cubic spinel AgIn5S8 (F-43m), (110) slab by learned potential, on a structure that it relaxed and DFT didn't => adsorption energy of CO predicted by a machine-learned interatomic potential on its own optimized structure, with no DFT optimization -0.57 eV